First-principles data

| Formula | Symmetry | Case | Method | Remark | Result |
|---|---|---|---|---|---|
| MoW2Mn6Si3 | C2/m, #12 | - | SCAN | doubtful: it includes the strain energy of another functional's geometry | formation energy -0.14 eV per atom |
| WMoS2Te2 | Pm, #6 | - | rVV10 | doubtful | average electron effective mass 0.86 mₑ |
| ordered Ga0.4Al0.6N | C2/m, #12 | (001)-oriented surface, 9.2 Å film | DFT-HSE06 | - | avg. NN distance r_NN 1.945 Å; film thickness (nucleus to nucleus) 8.273 Å; shortest interatomic distance 1.850 Å |
| ordered Zr0.5Ti0.5N | P4mm, #99 | Zr_Ti^0 defect (site 3 of 3), 48-atom cell | DFT-HSE06 | - | density of states within about 0.4 eV of the Fermi energy 0.316 states/eV per atom |
| ScCu9Ga2 | R-3m | Al substituting for Ga, 1 in 8 | DFT-HSE06 | - | density of states within about 0.4 eV of the Fermi energy 0.398 states/eV per atom |
| Ti4MoC4 | I4/m | (100) surface, 13.5 Å film | DFT-PBEsol | - | density of states within about 0.2 eV of the Fermi energy 0.509 states/eV per atom |
| RbAuZnS2 | Cmme, #67 | Zn_Au^0 defect, 30-atom cell, from the pure elements | DFT-HSE06 | doubtful: it includes the strain energy of another functional's geometry | defect formation enthalpy ΔH_f 1.18 eV |
| YAgSe2 | P-421m | - | DFT-PBEsol | doubtful | mean clamped-ion dielectric constant 9.600; orientationally averaged refractive index in the long-wavelength limit 3.098 |